Relaxed structures from a DFT study of Be on Al's site in Al7BN8 (Cm)

They can include metastable forms and reference structures, such as a clean host or a free molecule. Learned potentials proposed many of the starting structures, and made any amorphous part.

A periodic cell (Al104B15BeN120, charge -1), relaxed in r2SCAN with forces of up to 0.18 eV/Å left:
240
Lattice="9.7746 -9.1373 5.2844 -9.7746 -9.1373 -5.2844 4.8652 -9.1373 -10.5552" pbc="T T T"
Al 0.004 -16.776 -13.159
Al -4.782 -16.745 -13.17
Al 0.06 -22.856 -13.138
Al 0.051 -19.785 -13.14
N -1.858 -19.68 -13.082
N -1.889 -16.901 -13.098
Al 0.05 -13.704 -13.141
N 0.809 -21.321 -12.296
N 0.64 -18.273 -12.279
B -2.437 -18.241 -12.31
Al -2.395 -15.262 -12.293
N -4.237 -15.229 -12.277
N 0.802 -15.24 -12.303
N 2.969 -21.318 -10.68
N -1.914 -18.273 -10.674
N 2.966 -15.231 -10.68
N -1.914 -12.184 -10.682
Al -0.019 -18.273 -10.563
Al -4.894 -15.231 -10.566
Al -0.014 -12.185 -10.559
N 3.144 -24.367 -10.535
Al 0.122 -21.321 -10.537
N 3.124 -18.275 -10.538
N -1.762 -15.23 -10.549
Al 0.113 -15.234 -10.547
N 3.124 -12.187 -10.537
Al -2.396 -16.719 -9.654
Al -2.399 -13.743 -9.656
N 5.535 -25.923 -9.639
Al 2.499 -22.881 -9.648
N 5.484 -22.816 -9.634
N 0.604 -19.772 -9.639
Al 2.485 -19.766 -9.646
N 5.484 -19.823 -9.636
N 0.605 -16.777 -9.639
Al 2.484 -16.785 -9.647
N -4.279 -16.727 -9.639
N 5.487 -16.726 -9.634
N -4.28 -13.732 -9.64
N 0.602 -13.685 -9.642
Al 2.483 -13.676 -9.647
N 5.486 -13.733 -9.636
N 0.608 -10.688 -9.639
Al 2.494 -10.69 -9.648
N 5.48 -10.637 -9.631
Al 4.954 -22.859 -7.858
Al 0.068 -19.81 -7.86
Al 4.952 -19.788 -7.856
Al 9.833 -19.813 -7.855
Al 4.953 -16.764 -7.855
Al 0.067 -16.74 -7.861
Al 9.838 -16.741 -7.853
Al -4.815 -13.691 -7.861
Al 0.068 -13.719 -7.862
Al 4.952 -13.694 -7.857
Al -4.82 -10.663 -7.852
Al 4.951 -10.67 -7.854
Al 0.07 -10.647 -7.86
N 3.034 -22.966 -7.799
N 7.91 -22.724 -7.8
N 7.917 -19.924 -7.798
N 3.034 -19.673 -7.799
N 3.035 -16.877 -7.8
N -1.85 -16.626 -7.804
N 7.92 -16.628 -7.797
N -1.85 -13.83 -7.806
N 7.917 -13.833 -7.794
N 3.034 -13.582 -7.802
N -6.736 -10.772 -7.792
N 3.03 -10.789 -7.799
N -1.849 -10.535 -7.803
N 3.047 -7.487 -7.801
N 0.655 -21.322 -6.994
Al 2.497 -21.322 -6.978
N 5.698 -21.322 -7.012
B 7.33 -21.331 -7
N 10.418 -21.326 -6.993
N 0.818 -18.275 -7.017
B 2.449 -18.276 -6.997
N 5.538 -18.276 -6.99
Al 7.38 -18.277 -6.978
N 10.585 -18.277 -7.011
N -4.064 -15.227 -7.019
B -2.433 -15.227 -7.003
N 0.655 -15.229 -6.996
Al 2.496 -15.229 -6.981
N 5.701 -15.229 -7.011
B 7.334 -15.229 -6.994
N 10.428 -15.229 -6.989
B -7.319 -12.169 -6.996
N -4.231 -12.18 -6.995
Al -2.39 -12.181 -6.986
N 0.816 -12.183 -7.017
B 2.448 -12.182 -6.998
N 5.536 -12.185 -6.99
Al 7.378 -12.179 -6.982
N -4.07 -9.133 -7.004
B -2.44 -9.135 -6.992
N 0.663 -9.136 -6.997
Al 2.508 -9.132 -6.985
N 5.696 -9.142 -7.012
N 2.977 -18.274 -5.399
N 12.751 -18.277 -5.398
N -1.906 -15.227 -5.403
N 7.865 -15.229 -5.395
N -6.796 -12.167 -5.4
N 2.977 -12.184 -5.399
N -1.899 -9.136 -5.403
N 2.98 -6.09 -5.396
N 3.133 -21.315 -5.25
Al 5.011 -21.319 -5.252
Al 0.129 -18.275 -5.257
Al 4.877 -18.274 -5.273
N 8.02 -18.276 -5.252
Al 9.899 -18.275 -5.252
Al -0.006 -15.227 -5.279
N 3.134 -15.229 -5.256
Al 5.012 -15.23 -5.252
Al 9.767 -15.231 -5.273
Al -4.899 -12.171 -5.279
N -1.753 -12.179 -5.259
Al 0.126 -12.182 -5.258
Al 4.878 -12.183 -5.274
N 8.018 -12.184 -5.254
Al -9.745 -9.118 -5.272
Al -0.002 -9.138 -5.282
N 3.135 -9.137 -5.254
Al 5.014 -9.136 -5.261
Al 0.131 -6.091 -5.259
N -6.669 -9.069 -5.223
Al -4.809 -9.113 -5.244
N 0.611 -19.825 -4.358
Al 2.494 -19.824 -4.353
N 5.494 -19.771 -4.351
Al 7.376 -19.767 -4.362
Al -2.389 -16.784 -4.369
N 5.498 -16.778 -4.354
Al 7.379 -16.785 -4.362
N 0.611 -16.726 -4.361
Al 2.494 -16.719 -4.36
N 10.39 -16.727 -4.354
Al 12.281 -16.72 -4.361
N -4.273 -13.675 -4.363
Al -2.391 -13.671 -4.37
N 0.612 -13.729 -4.36
Al 2.495 -13.739 -4.362
N 5.496 -13.681 -4.354
Al 7.377 -13.673 -4.362
N 10.386 -13.733 -4.354
N -4.279 -10.673 -4.364
Al -2.4 -10.684 -4.375
N 5.496 -10.685 -4.354
Al 7.378 -10.69 -4.367
Al -7.276 -10.575 -4.365
N 0.615 -10.635 -4.358
Al 2.496 -10.627 -4.366
Be -7.334 -7.686 -4.404
N -4.257 -7.587 -4.358
Al -2.395 -7.582 -4.37
N 0.615 -7.64 -4.358
Al 2.497 -7.646 -4.366
N 0.615 -4.543 -4.357
Al 2.496 -4.534 -4.364
Al 0.077 -16.762 -2.578
Al 9.846 -16.764 -2.577
Al 4.954 -16.741 -2.573
Al 0.078 -13.698 -2.577
Al 4.956 -13.721 -2.572
Al 9.846 -13.697 -2.575
Al 0.073 -10.672 -2.581
Al 4.959 -10.65 -2.576
Al 0.077 -7.602 -2.579
Al 4.959 -7.625 -2.577
Al 0.073 -4.579 -2.58
N -1.842 -16.878 -2.528
N 7.926 -16.875 -2.517
N 3.043 -16.627 -2.528
N 3.044 -13.822 -2.525
N -1.842 -13.579 -2.527
N 7.927 -13.584 -2.518
N -1.844 -10.783 -2.528
N 7.925 -10.786 -2.519
N 3.041 -10.533 -2.519
N 3.042 -7.737 -2.52
N -1.837 -7.491 -2.525
N -1.845 -4.696 -2.529
N 3.042 -4.439 -2.518
N 0.661 -18.273 -1.719
Al 2.503 -18.245 -1.663
Al -2.366 -15.229 -1.702
N 0.82 -15.229 -1.744
B 2.46 -15.239 -1.682
N 5.539 -15.232 -1.704
Al 7.378 -15.23 -1.695
N 10.598 -15.231 -1.733
B 12.232 -15.232 -1.716
B -2.426 -12.182 -1.724
N 0.663 -12.182 -1.717
Al 2.506 -12.186 -1.701
N 5.711 -12.184 -1.733
B 7.34 -12.186 -1.716
Al -2.388 -9.133 -1.71
N 0.828 -9.137 -1.737
B 2.458 -9.137 -1.717
N 5.548 -9.137 -1.714
Al 7.389 -9.138 -1.702
B -2.434 -6.099 -1.728
N 0.665 -6.089 -1.715
Al 2.507 -6.087 -1.701
Al -2.38 -3.049 -1.708
N 0.824 -3.045 -1.736
N 2.952 -15.25 -0.13
N 7.867 -12.187 -0.117
N 2.985 -9.138 -0.117
Al 0.184 -15.255 0.033
Al 4.831 -15.257 0.01
N 8.031 -15.23 0.025
Al 0.005 -12.189 0
N 3.136 -12.19 0.027
Al 5.011 -12.195 0.024
Al 9.768 -12.185 0.006
Al 0.136 -9.137 0.021
Al 4.885 -9.14 0.002
N 8.025 -9.138 0.025
Al 0.001 -6.092 0
N 3.141 -6.085 0.027
Al 5.019 -6.089 0.024
Al 0.139 -3.042 0.024
Al 2.502 -13.71 0.9
N 5.492 -13.745 0.919
Al 7.372 -13.747 0.912
Al 2.501 -10.701 0.914
N 5.502 -10.64 0.92
Al 7.384 -10.63 0.914
Al 2.503 -7.58 0.914
N 5.503 -7.64 0.921
Al 2.503 -4.588 0.915
Al 9.853 -10.644 2.708
N 7.933 -10.54 2.757
B 7.355 -9.139 3.564

A periodic cell (Al104B15BeN120, charge +1), relaxed in r2SCAN:
240
Lattice="9.7746 -9.1373 5.2844 -9.7746 -9.1373 -5.2844 4.8652 -9.1373 -10.5552" pbc="T T T"
N -1.642 -16.158 -13.651
Al -4.738 -16.75 -13.176
Al 0.063 -19.763 -13.139
Al 0.088 -13.644 -13.121
N -1.89 -19.694 -13.018
N 0.802 -21.304 -12.304
N 0.593 -18.202 -12.323
N -4.201 -15.229 -12.292
N 0.875 -15.177 -12.3
Al -2.372 -15.061 -12.329
B -2.581 -18.718 -12.057
N 2.973 -21.323 -10.692
N -1.937 -18.345 -10.711
N 2.991 -15.221 -10.677
N 3.187 -24.368 -10.56
Al -0.008 -18.276 -10.591
N 3.115 -18.274 -10.557
Al -4.88 -15.228 -10.579
N -1.743 -15.25 -10.6
Al 0.141 -15.222 -10.567
Al -0.005 -12.159 -10.556
N -1.903 -12.146 -10.65
Al 0.126 -21.334 -10.542
N 3.143 -12.174 -10.538
N 5.56 -25.94 -9.654
Al 2.509 -22.887 -9.661
N 0.599 -19.77 -9.664
Al 2.488 -19.766 -9.662
N 0.593 -16.782 -9.666
Al 2.488 -16.78 -9.665
N -4.273 -16.733 -9.655
Al -2.404 -16.719 -9.682
N -4.261 -13.734 -9.657
Al -2.377 -13.735 -9.672
N 0.608 -13.675 -9.654
Al 2.493 -13.665 -9.662
Al 2.495 -10.681 -9.664
N 5.52 -22.821 -9.643
N 5.498 -19.828 -9.647
N 5.496 -16.732 -9.648
N 5.502 -13.73 -9.643
N 0.62 -10.667 -9.641
N 5.492 -10.636 -9.637
Al 4.954 -22.848 -7.861
Al 0.081 -19.813 -7.873
Al 4.959 -19.778 -7.864
Al 9.847 -19.783 -7.858
Al 4.952 -16.767 -7.873
Al 0.068 -16.743 -7.884
Al 9.843 -16.731 -7.862
Al -4.803 -13.687 -7.877
Al 0.071 -13.714 -7.879
Al 4.948 -13.712 -7.874
Al -4.814 -10.658 -7.861
Al 4.928 -10.72 -7.883
Al 0.072 -10.637 -7.871
N 3.049 -22.971 -7.811
N 7.932 -19.864 -7.803
N 3.036 -19.667 -7.819
N 3.033 -16.879 -7.823
N -1.848 -16.637 -7.837
N 7.924 -16.612 -7.805
N -1.846 -13.836 -7.821
N 7.931 -13.85 -7.814
N 3.033 -13.576 -7.816
N 3.034 -10.79 -7.81
N -6.728 -10.748 -7.803
N -1.846 -10.522 -7.806
N 3.094 -7.503 -7.808
N 7.938 -22.526 -7.702
N 0.668 -21.325 -7.012
Al 2.511 -21.32 -6.991
N 5.703 -21.3 -7.015
B 7.364 -21.262 -6.978
N 10.451 -21.276 -6.978
N 0.822 -18.275 -7.037
B 2.455 -18.282 -7.027
N 5.544 -18.264 -6.995
N 10.601 -18.255 -7.016
Al 7.386 -18.249 -6.98
N -4.06 -15.226 -7.034
B -2.436 -15.222 -7.022
N 0.655 -15.23 -7.019
Al 2.494 -15.23 -7.02
N 5.707 -15.235 -7.024
B 7.343 -15.246 -7.013
N 10.433 -15.221 -6.995
Al 7.374 -12.27 -6.971
B -7.311 -12.159 -7.002
N -4.225 -12.176 -7.008
Al -2.387 -12.177 -7.004
N 0.818 -12.178 -7.029
B 2.447 -12.178 -7.022
N 5.539 -12.209 -6.995
N 5.742 -9.215 -6.983
N -4.074 -9.127 -7.017
B -2.423 -9.136 -6.999
N 0.676 -9.131 -7.01
Al 2.512 -9.133 -6.997
N 2.989 -18.282 -5.426
N 12.763 -18.269 -5.41
N -1.909 -15.226 -5.423
N 7.866 -15.236 -5.403
N -6.787 -12.156 -5.398
N 2.984 -12.176 -5.419
N -1.862 -9.157 -5.427
N 2.997 -6.093 -5.406
N 3.148 -21.313 -5.263
Al 5.026 -21.31 -5.261
Al 0.126 -18.281 -5.282
Al 4.89 -18.273 -5.28
N 8.026 -18.256 -5.252
Al 9.907 -18.26 -5.258
Al -0.017 -15.231 -5.309
N 3.133 -15.227 -5.291
Al 5.013 -15.234 -5.272
Al 9.769 -15.232 -5.28
Al -4.892 -12.173 -5.293
N -1.761 -12.179 -5.273
Al 0.111 -12.174 -5.279
Al 4.879 -12.197 -5.278
N 8.015 -12.213 -5.25
Al -4.773 -9.103 -5.251
Al 0.024 -9.146 -5.295
N 3.131 -9.147 -5.26
Al 0.166 -6.084 -5.269
N -6.648 -9.059 -5.232
Al 4.988 -9.148 -5.225
Al 2.488 -16.74 -4.456
Al 2.477 -13.722 -4.457
N 0.626 -19.816 -4.372
Al 2.506 -19.826 -4.37
N 5.5 -19.762 -4.353
Al 7.382 -19.744 -4.357
Al -2.391 -16.78 -4.388
Al 7.378 -16.779 -4.36
N 0.616 -16.726 -4.389
N 10.407 -16.717 -4.356
Al 12.299 -16.716 -4.371
N -4.273 -13.675 -4.376
Al -2.398 -13.67 -4.391
N 0.605 -13.73 -4.387
Al 7.379 -13.703 -4.356
N 10.396 -13.739 -4.361
N -4.296 -10.675 -4.364
Al -2.402 -10.682 -4.386
N 5.5 -10.702 -4.352
Al -7.275 -10.572 -4.38
N 0.619 -10.645 -4.364
Al 2.492 -10.636 -4.367
Be -7.35 -7.725 -4.426
N -4.1 -7.626 -4.398
Al -2.279 -7.597 -4.389
N 0.624 -7.644 -4.366
Al 2.504 -7.646 -4.372
N 0.639 -4.534 -4.367
Al 2.517 -4.529 -4.373
N 5.49 -16.767 -4.348
N 5.49 -13.695 -4.349
Al 7.376 -10.756 -4.317
Al -4.713 -7.505 -2.687
Al 0.057 -16.791 -2.618
Al 9.851 -16.757 -2.582
Al 4.969 -16.723 -2.567
N 3.012 -16.566 -2.58
N 3.008 -13.886 -2.575
Al -4.792 -13.715 -2.596
Al 0.046 -13.666 -2.614
Al 4.964 -13.735 -2.57
Al 9.855 -13.707 -2.58
Al 0.068 -10.663 -2.589
Al 4.956 -10.66 -2.571
Al 0.103 -7.599 -2.579
Al 4.968 -7.626 -2.584
Al 0.112 -4.572 -2.585
N -1.836 -16.863 -2.546
N 7.921 -16.862 -2.516
N -1.851 -13.574 -2.543
N 7.922 -13.594 -2.516
N -1.858 -10.771 -2.535
N 7.934 -10.797 -2.512
N 3.045 -10.569 -2.524
N 3.053 -7.746 -2.53
N -1.803 -7.478 -2.523
N -1.794 -4.67 -2.517
N 3.057 -4.43 -2.525
B 2.336 -15.233 -2.227
N 0.877 -15.226 -1.817
N 0.666 -18.265 -1.732
Al 2.498 -18.24 -1.672
Al -2.367 -15.225 -1.714
Al 7.374 -15.228 -1.677
N 10.625 -15.235 -1.743
B 12.254 -15.233 -1.721
B -2.429 -12.167 -1.73
N 0.654 -12.187 -1.73
Al 2.486 -12.205 -1.697
N 5.704 -12.195 -1.736
B 7.352 -12.198 -1.708
Al -2.396 -9.107 -1.728
N 0.838 -9.143 -1.744
B 2.461 -9.145 -1.717
N 5.552 -9.143 -1.726
Al 7.392 -9.138 -1.713
B -2.385 -6.056 -1.72
N 0.689 -6.086 -1.722
Al 2.524 -6.086 -1.713
Al -2.353 -3.025 -1.71
N 0.845 -3.032 -1.744
N 5.499 -15.222 -1.644
N 7.89 -12.177 -0.131
N 2.997 -9.147 -0.135
Al 0.027 -18.264 -0.003
Al 0.222 -15.256 0.023
N 8.071 -15.213 0.019
Al 0.01 -12.19 -0.003
N 3.153 -12.241 0.021
Al 5.042 -12.195 0.031
Al 9.79 -12.179 -0.007
Al 0.135 -9.141 0.01
Al 4.895 -9.138 -0.007
N 8.027 -9.133 0.011
Al 0.021 -6.091 -0.008
N 3.152 -6.09 0.013
Al 5.024 -6.088 0.011
Al 0.153 -3.045 0.012
Al 4.964 -15.253 0.141
N 3.191 -15.368 0.77
Al 7.438 -13.727 0.926
Al 2.52 -10.698 0.907
N 5.512 -10.632 0.913
Al 7.396 -10.626 0.905
Al 2.512 -7.584 0.901
N 5.506 -7.637 0.911
Al 2.514 -4.595 0.896
N 5.573 -13.698 0.955
Al 2.523 -13.639 1.073
Al 9.865 -10.644 2.691
N 7.951 -10.52 2.746
B 7.361 -9.132 3.555

A periodic cell (Al104B15BeN120, charge +3), relaxed in r2SCAN with forces of up to 0.11 eV/Å left:
240
Lattice="9.7746 -9.1373 5.2844 -9.7746 -9.1373 -5.2844 4.8652 -9.1373 -10.5552" pbc="T T T"
N -1.49 -15.918 -13.653
Al -4.762 -16.747 -13.153
Al 0.071 -22.854 -13.145
Al 0.072 -19.784 -13.127
Al 0.098 -13.599 -13.089
N -1.884 -19.681 -13.017
N 0.808 -21.313 -12.294
N 0.613 -18.231 -12.299
N -4.202 -15.225 -12.293
N 0.842 -15.156 -12.284
Al -2.408 -14.956 -12.224
B -2.578 -18.72 -12.041
N 2.974 -21.325 -10.681
N -1.936 -18.339 -10.706
N 2.973 -15.214 -10.687
Al -0.009 -18.282 -10.569
Al -4.894 -15.225 -10.56
N -1.745 -15.235 -10.563
N -1.906 -12.133 -10.636
N 3.184 -24.37 -10.548
Al 0.123 -21.332 -10.535
N 3.119 -18.278 -10.54
Al 0.136 -15.214 -10.529
N 3.145 -12.161 -10.528
Al -0.007 -12.142 -10.538
N 5.615 -25.915 -9.651
Al 2.495 -22.882 -9.654
N 0.597 -19.773 -9.652
N 0.589 -16.78 -9.659
Al 2.484 -16.782 -9.658
N -4.279 -16.727 -9.651
Al -2.412 -16.719 -9.66
N -4.265 -13.729 -9.652
Al 2.491 -13.652 -9.653
Al 2.489 -10.673 -9.651
N 5.524 -22.826 -9.633
Al 2.484 -19.768 -9.647
N 5.5 -19.829 -9.637
N 5.489 -16.724 -9.643
Al -2.383 -13.713 -9.63
N 0.606 -13.662 -9.645
N 5.496 -13.722 -9.64
N 0.618 -10.653 -9.632
N 5.501 -10.615 -9.633
Al 0.074 -19.81 -7.863
Al 4.951 -19.768 -7.855
Al 4.947 -16.759 -7.868
Al 0.064 -16.74 -7.872
Al 9.838 -16.722 -7.857
Al -4.812 -13.686 -7.869
Al 0.071 -13.708 -7.865
Al 4.945 -13.706 -7.869
Al -4.813 -10.664 -7.864
Al 4.925 -10.715 -7.877
Al 0.071 -10.632 -7.864
N 3.04 -22.965 -7.806
Al 4.929 -22.834 -7.848
N 7.927 -19.852 -7.791
Al 9.845 -19.759 -7.846
N 3.032 -19.666 -7.81
N 3.028 -16.875 -7.82
N -1.851 -16.634 -7.827
N 7.92 -16.603 -7.8
N -1.846 -13.829 -7.804
N 7.93 -13.844 -7.81
N 3.032 -13.571 -7.811
N 3.036 -10.783 -7.807
N -6.729 -10.747 -7.799
N -1.85 -10.516 -7.799
N 3.097 -7.502 -7.816
N 7.944 -22.488 -7.672
N 0.658 -21.322 -7.003
Al 2.5 -21.311 -6.981
N 5.701 -21.295 -7.007
N 10.456 -21.248 -6.961
N 0.817 -18.273 -7.031
B 2.448 -18.277 -7.022
N 5.538 -18.257 -6.994
Al 7.378 -18.232 -6.973
N 10.604 -18.242 -7.007
N -4.065 -15.223 -7.03
B -2.44 -15.221 -7.011
N 0.654 -15.227 -7.014
Al 2.492 -15.226 -7.018
N 5.704 -15.228 -7.023
B 7.337 -15.24 -7.008
N 10.434 -15.218 -6.986
Al 7.374 -12.27 -6.963
B -7.315 -12.163 -7.001
N -4.226 -12.174 -7.003
Al -2.387 -12.173 -6.992
N 0.819 -12.172 -7.024
B 2.445 -12.176 -7.017
N 5.541 -12.199 -6.995
N 5.748 -9.197 -6.986
N -4.078 -9.127 -7.021
B -2.417 -9.142 -7.005
N 0.676 -9.124 -7.01
Al 2.508 -9.134 -6.994
B 7.358 -21.219 -6.947
N 2.985 -18.279 -5.423
N 12.763 -18.255 -5.396
N -1.911 -15.226 -5.417
N 7.861 -15.229 -5.401
N -6.786 -12.152 -5.395
N 2.984 -12.171 -5.418
N -1.861 -9.168 -5.427
N 2.986 -6.089 -5.406
N 3.14 -21.311 -5.256
Al 5.016 -21.304 -5.251
Al 0.122 -18.276 -5.278
Al 4.884 -18.27 -5.281
Al 9.899 -18.252 -5.254
Al -0.019 -15.228 -5.305
N 3.133 -15.224 -5.29
Al 5.013 -15.228 -5.274
Al 9.76 -15.226 -5.277
Al -4.887 -12.183 -5.289
N -1.758 -12.182 -5.264
Al 0.114 -12.175 -5.274
Al 4.878 -12.191 -5.278
Al 0.028 -9.155 -5.296
Al -4.732 -9.126 -5.26
N 3.126 -9.139 -5.258
Al 0.157 -6.079 -5.27
N 8.023 -18.25 -5.25
N 8.015 -12.205 -5.247
Al 4.981 -9.142 -5.217
N -6.629 -9.044 -5.226
Al 2.487 -16.735 -4.462
Al 2.478 -13.718 -4.462
Be -7.469 -7.905 -4.545
N 0.62 -19.811 -4.366
Al 2.501 -19.821 -4.371
N 5.496 -19.756 -4.352
Al -2.395 -16.776 -4.384
N 5.489 -16.764 -4.355
Al 7.376 -16.773 -4.364
N 0.617 -16.722 -4.382
N 10.396 -16.709 -4.353
Al 12.271 -16.712 -4.366
N -4.271 -13.675 -4.368
Al -2.397 -13.674 -4.385
N 0.608 -13.73 -4.381
N 5.49 -13.688 -4.353
Al 7.376 -13.696 -4.359
N 10.392 -13.737 -4.357
N -4.297 -10.681 -4.355
Al -2.393 -10.693 -4.376
N 5.497 -10.696 -4.351
Al -7.269 -10.603 -4.37
N 0.619 -10.645 -4.36
Al 2.492 -10.633 -4.366
N -4.078 -7.648 -4.396
Al -2.238 -7.615 -4.399
N 0.598 -7.64 -4.363
Al 2.488 -7.644 -4.368
N 0.62 -4.532 -4.363
Al 2.503 -4.523 -4.366
Al 7.375 -19.73 -4.347
Al 7.371 -10.755 -4.307
Al -4.536 -7.547 -2.655
Al 0.055 -16.787 -2.619
Al 9.846 -16.755 -2.58
Al 4.974 -16.73 -2.586
N 3.017 -16.564 -2.568
N 3.011 -13.885 -2.569
Al 0.046 -13.659 -2.614
Al 4.963 -13.724 -2.582
Al 9.852 -13.699 -2.579
Al 0.076 -10.665 -2.586
Al 4.95 -10.65 -2.571
Al 0.096 -7.599 -2.57
Al 4.958 -7.622 -2.578
Al 0.108 -4.565 -2.578
N -1.834 -16.861 -2.538
N 7.92 -16.865 -2.517
N -1.848 -13.577 -2.533
N 7.92 -13.585 -2.518
N -1.851 -10.78 -2.527
N 7.926 -10.797 -2.502
N 3.04 -10.562 -2.52
N 3.04 -7.742 -2.528
N -1.834 -7.478 -2.515
N -1.813 -4.669 -2.509
N 3.045 -4.423 -2.52
B 2.338 -15.225 -2.235
N 0.885 -15.224 -1.801
N 0.673 -18.255 -1.719
Al 2.502 -18.251 -1.702
Al -2.371 -15.225 -1.711
N 5.51 -15.224 -1.673
Al 7.393 -15.224 -1.704
N 10.62 -15.231 -1.742
B 12.245 -15.222 -1.714
B -2.425 -12.179 -1.723
N 0.656 -12.188 -1.72
Al 2.485 -12.196 -1.7
N 5.696 -12.192 -1.735
B 7.344 -12.192 -1.71
Al -2.37 -9.137 -1.705
N 0.829 -9.141 -1.737
B 2.456 -9.135 -1.715
N 5.546 -9.138 -1.721
Al 7.385 -9.134 -1.704
N 0.674 -6.083 -1.719
Al 2.513 -6.083 -1.708
B -2.369 -6.045 -1.714
Al -2.348 -3.005 -1.696
N 0.839 -3.024 -1.737
N 7.867 -12.177 -0.118
N 2.99 -9.134 -0.131
Al 0.006 -18.271 -0.009
Al 0.189 -15.23 0.008
N 8.046 -15.209 0.014
Al 0.004 -12.177 -0.002
N 3.151 -12.221 0.026
Al 5.037 -12.171 0.024
Al 9.78 -12.172 0
Al 0.138 -9.137 0.021
Al 4.891 -9.126 -0.002
N 8.025 -9.129 0.018
Al 0.018 -6.084 -0.003
N 3.147 -6.082 0.016
Al 5.021 -6.086 0.016
Al 0.152 -3.037 0.018
Al 5.114 -15.274 0.096
Al 7.447 -13.722 0.935
Al 2.518 -10.663 0.913
N 5.505 -10.626 0.923
Al 7.39 -10.613 0.915
Al 2.506 -7.571 0.907
N 5.505 -7.632 0.919
Al 2.511 -4.595 0.904
N 3.363 -15.29 1.037
N 5.534 -13.702 0.961
Al 2.485 -13.518 1.125
Al 9.863 -10.637 2.694
N 7.951 -10.508 2.755
B 7.359 -9.117 3.556
